First-principles data

Within GW (G0W0@PBE), trigonal AlInSb2 [P3m1] is found to have a calculated band gap of 1.01 eV.